Calculated properties

the aqueous cleavage of the Ge-H bond of Ge(OH)3-H by OH⁻ (3 further explicit waters, etchant at 1 mol/L, associative path) was studied in ωB97M-V/SMD//B3LYP-D4 (remark: this method missed its lab check; the change with temperature is unreliable; ωB97M-V's barriers for Ge and SiGe are far above those from measured etch rates), where its Gibbs energy barrier at 80 °C (largest rise from the reactants or any minimum reached first) equals 103.2 kJ/mol and its log10 of the Eyring rate per bond in s⁻¹ (80 °C, 1 mol/L of etchant) equals -2.4.
A Zn atom (bonded to 5 O; 3.09 Å from the defect) at an O vacancy holding one H (charge +1; as H on metal; the missing O was bonded to 3 Ga; nearest metals Ga at 1.7 Å, Ga at 2.0 Å, Ga at 2.7 Å, Zn at 3.2 Å and Zn at 3.2 Å) in amorphous Ga-Zn oxide (Ga:Zn = 1:1) was studied in DFT (r2SCAN) (remark: not checked against measurements; a learned potential made the glass; without the cell's charged background, about 0.2 eV higher per unit of positive charge; with the core hole its sign may differ), where its initial-state Zn 1s binding-energy shift (relative to its element's mean in the defect-free film) equals -0.22 eV and its initial-state Zn 1s binding-energy shift (relative to the same atom without the defect) equals 0.05 eV.
Within HSE06 on r²SCAN geometries, a Zn atom (bonded to 4 O; 3.55 Å from the defect) at interstitial H (charge -1; as H on metal; nearest metals Zn at 1.7 Å, Zn at 1.8 Å, In at 2.8 Å, Zn at 2.9 Å and Zn at 3.1 Å) in amorphous In-Zn mixed oxide with a molar In-to-Zn ratio of 1:1 (remark: such values missed their lab check; a learned potential made the glass; usually not the lowest form at this charge) is found to have a quadrupole coupling C_Q of ⁶⁷Zn of 43.3 MHz.
Li_i in amorphous MgSiO3 (Fermi level at mid-gap) was studied in HSE06 on r²SCAN geometries (remark: not checked against measurements; a learned potential made the glass), where its most stable charge state equals 1 e.